Calculated properties

HfO2 in Pca21, interstitial H next to interstitial O, charge 0, spin 1/2, about C1 symmetry, nucleus: H with 1 O at 0.99 Å and 1 Hf at 2.26 Å, part of the defect, 3.2 Å from the atom with the most spin by DD-PBE0 on HSE06 geometries (remark: this charge is never the stable one; the electron may be partly the host's own) -> ¹H Fermi contact coupling 4.23 MHz, ¹H anisotropic hyperfine constant b (A∥ = a + 2b) 2.23 MHz, integrated spin magnetization in the atom's Voronoi volume 0.003 electrons
alpha-Al2O3 in R-3c, defect pair of a H interstitial and Al-site Mg, charge +2, spin 1, about C1 symmetry, nucleus: H with 1 O at 0.99 Å, part of the defect, 2.9 Å from the atom with the most spin by HSE06 -> ¹H Fermi contact coupling -0.28 MHz, ¹H anisotropic hyperfine constant b (A∥ = a + 2b) 2.29 MHz, integrated spin magnetization in the atom's Voronoi volume 0.001 electrons
Si2N2O in Cmc21, defect pair of a H interstitial and a N vacancy defect, charge +1, spin 1/2, about C1 symmetry, nucleus: H with 1 Si at 1.55 Å, part of the defect, 2.35 Å from the atom with the most spin by HSE06 (remark: this charge is never the stable one) -> ¹H Fermi contact coupling 93.4 MHz, ¹H anisotropic hyperfine constant b (A∥ = a + 2b) 21.5 MHz, integrated spin magnetization in the atom's Voronoi volume 0.207 electrons, s-orbital spin population in the atom's PAW sphere 0.024 electrons, atomic p spin population ρp (PAW sphere) 0.011 electrons
quartz (SiO2) in P3221, defect pair of a H interstitial and a F interstitial, charge +1, spin 1/2, about C1 symmetry, nucleus: H with 1 O at 1.01 Å, part of the defect, 4.11 Å from the atom with the most spin by HSE06 (remark: HSE06, which gave the structure, may spread the hole too far) -> ¹H Fermi contact coupling 0.89 MHz, ¹H anisotropic hyperfine constant b (A∥ = a + 2b) 1.10 MHz, integrated spin magnetization in the atom's Voronoi volume 0.000 electrons